Computed values

Crystal & Symmetry & expt. & Functional & Result \\
\hline
CaCl$_2$ & P$\bar{3}$m1, No. 164 & CaCl2 (Pnnm): band gap = 10.5 eV (single crystal, XPS and quantum yield) & HSE06 hybrid DFT & theoretical least direct gap 6.92 eV \\
VCrO$_3$ & R3c, No. 161 & - & r²SCAN+U & theoretical least direct gap 1.56 eV \\
FeLi$_2$GeO$_4$ & I2$_1$2$_1$2$_1$, No. 24 & - & r²SCAN+U & theoretical least direct gap 2.13 eV \\
Lu$_6$Sr$_2$O$_{11}$ & Cmcm, No. 63 & - & HSE06 hybrid DFT & theoretical least direct gap 3.51 eV; density 8.79 g/cm³; energy above competing phases 118 meV/atom \\
Ba2LaInO5 & P-42m & - & HSE06 hybrid DFT & theoretical least direct gap 2.92 eV \\
ordered Cs$_{0.8}$Rb$_{0.2}$Br & R$\bar{3}$m, No. 166 & - & HSEsol & theoretical least direct gap 5.43 eV; density 3.72 g/cm³; energy above competing phases 2 meV/atom \\
defect chalcopyrite Ga$_2$CdSe$_4$ & - & smallest direct gap = 2.5 eV (direct, photoconductivity), density = 5.32 g/cm³ (defect chalcopyrite) & HSEsol & theoretical least direct gap 2.37 eV; density 5.34 g/cm³; energy above competing phases -19 meV/atom \\
ordered Cs$_{0.5}$Rb$_{0.5}$SrF$_3$ & Fm$\bar{3}$m, No. 225 & - & HSE06 hybrid DFT & theoretical least direct gap 8.06 eV \\